First-principles data

amorphous In-Zn oxide (In:Zn = 1:1), O atom (bonded to 2 In and 2 Zn; to 1 In and 2 Zn without the defect; 2.62 Å from the defect) at interstitial H (charge -1; as H on metal; nearest metals In at 1.8 Å, Zn at 2.3 Å, Zn at 2.6 Å, Zn at 2.7 Å and In at 3.2 Å) | LAK on r²SCAN geometries (remark: such values missed their lab check; a learned potential made the glass; usually not the lowest form at this charge) | quadrupole coupling C_Q of ¹⁷O 1.67 MHz
BaTiO3 with the perovskite structure, coherently strained (001) film, biaxial ε_∥ = -1%, P4mm symmetry, referred to pseudocubic axes with b ≥ a | DFT (LDA) (remark: the same calculation in PBEsol on the r2SCAN+rVV10 structure missed its lab check; functionals give different space groups) | optical permittivity along a 6.54 | optical permittivity along b 6.54 | optical permittivity along c 5.91
aqueous cleavage of the Si-O bond of Si(CH3)-O at a corner of the cage Si4O6, whose other corners bear H (a cluster model of a low-k organosilicate) by water, adduct-free direct route in pure H₂O, 3 explicit waters in addition to the reactants | PBE0-D3(BJ)/SMD//B3LYP-D4 (remark: this method missed its lab check) | Gibbs energy barrier at 25 °C (largest rise from the reactants or any minimum reached first) 79.8 kJ/mol | log10 of the Eyring rate per bond in s⁻¹ (25 °C, in pure water) -1.2
ferroelectric Pca2_1 Hf0.5Zr0.5O2(111) film sandwiched between Ru(0001) electrodes under short-circuit conditions, 6 cation monolayers, chemically ordered, hcp Ru epitaxially strained to the film, sharp interfaces, monodomain, P referenced to Fm-3m fluorite, 1/2 ML O added at the top interface (1 ML = one per outermost cation), P pointing up | RPBE on r²SCAN+rVV10 geometries (remark: the same calculation in HSE06 missed its lab check) | electron barrier (interface that the polarization points away from) 1.69 eV | electron barrier (interface that the polarization points toward) 2.19 eV | hole barrier (interface that the polarization points away from) 2.45 eV | hole barrier (interface that the polarization points toward) 1.96 eV